Simulation summary

When Mn on Si's site at the Frank partial of interstitial type in Si (space group Fd-3m) (Burgers vector 1/3⟨111⟩, line along ⟨110⟩, fault plane (111), core structure: 5/7 ring, with every atom fourfold, one defect per 15.4 Å of line) is calculated with r2SCAN meta-GGA, the shortest interatomic distance to Mn at the core in charge state 0 is 2.44 Å, the Loewdin partial charge of the manganese atom at the dislocation core, for overall defect charge 0 is 0.96 e, the local magnetic moment of Mn at the dislocation core, charge state 0 (Hirshfeld partitioning) is 4.08 μ_B, the core-centre distance of the minimum-energy site, charge 0 is 1.9 Å and the ΔV/V (Voronoi) of its most favorable site in the clean core (q = 0) is 5.0 %.